* MgZn$_{7}$Se$_{8}$ (F$\bar{4}$3m), Sb incorporated on the Zn sublattice, ordered alloy, Wyckoff 4b, NN: 4 Se, d$_{avg}$ = 2.47 Å, Δμ$_{i}$ = 0 vs. pure elements: r²SCAN with HSE06 band edges (remark: not checked against measurements) midgap formation energy 2.65 eV, q minimizing the formation energy E$_{f}$(q) at E$_{F}$ = E$_{g}$/2 above the VBM 1 e
* the gas-phase insertion SiCl(CH3)3 + GeH2 → CH3Si(CH3)2GeH2Cl: transition-state theory with Eckart tunneling on ωB97M-V//ωB97X-D3(BJ) (remark: this method missed its lab check on rates; may be far slower at low pressure) base-10 logarithm of the limiting high-pressure rate constant k$_{∞}$ in cm³ molecule⁻¹ s⁻¹ at 100 °C -18.0, base-10 logarithm of the limiting high-pressure rate constant k$_{∞}$ in cm³ molecule⁻¹ s⁻¹ at 200 °C -17.2, base-10 logarithm of the limiting high-pressure rate constant k$_{∞}$ in cm³ molecule⁻¹ s⁻¹ at 300 °C -16.6, base-10 logarithm of the limiting high-pressure rate constant k$_{∞}$ in cm³ molecule⁻¹ s⁻¹ at 400 °C -16.2
* bixbyite Y$_{2}$O$_{3}$, O self-interstitial, net magnetization 0 μB (q = +2), 1 μB (q = +1): DD-r²SCAN (remark: the host also self-traps holes; such values missed their lab check) vertical photoionization energy for hole emission from charge state +2 5.63 eV
* bixbyite In2O3 (Ia-3), Li on In's site, charge 0, C2 symmetry, local vibrational mode: the highest of 3, mainly a stretch of O-O: r2SCAN kinetic energy distribution (KED) fraction for the O atom in the defect 0.50, normalised kinetic energy distribution (KED) weight in the mode for a neighbouring O atom 1.51 Å away from the defect's O 0.50, angle between ⟨110⟩ and the displacement of the defect O atom 5 deg
* gas-phase ligand exchange between HfH(CH$_{3}$O)$_{3}$ and BH$_{3}$ to form HfH$_{2}$(CH$_{3}$O)$_{2}$ and BH$_{2}$OCH$_{3}$: r²SCAN-D4//ωB97X-D3(BJ) (remark: not checked against measurements) enthalpy change from reactants to products at 298 K 30.2 kJ/mol
* wurtzite GaN (P63mc), Ca on Ga's site next to P on N's site, net spin 0 μB at charge +1 and 1 μB at charge 0, in a metastable form at charge +1: HSE06 (remark: it has rearranged away from the named sites; one vibration describes it poorly; from an extrapolated curve; such values missed their lab check) S (q = +1, from the q = 0 geometry) 34
* gas-phase ligand exchange MoH2Cp2 + Al(N(CH3)2)3 → MoH(N(CH3)2)Cp2 + AlH(N(CH3)2)2: transition-state theory with Eckart tunneling on r²SCAN-D4//ωB97X-D3(BJ) (remark: not checked against measurements) base-10 logarithm of the limiting high-pressure rate constant k$_{∞}$ in cm³ molecule⁻¹ s⁻¹ at 100 °C -30.0, base-10 logarithm of the limiting high-pressure rate constant k$_{∞}$ in cm³ molecule⁻¹ s⁻¹ at 200 °C -27.2, base-10 logarithm of the limiting high-pressure rate constant k$_{∞}$ in cm³ molecule⁻¹ s⁻¹ at 300 °C -25.3, base-10 logarithm of the limiting high-pressure rate constant k$_{∞}$ in cm³ molecule⁻¹ s⁻¹ at 400 °C -24.0
* reaction Zr(CH3O)* + H* → Zr* + CH3OH* on Si-terminated ZrSi2(021) (axes c < a < b): RPBE//rev-vdW-DF2 (remark: this method puts whole depositions too far uphill) surface reaction energy ΔE, each adsorbate in its own cell 2.08 eV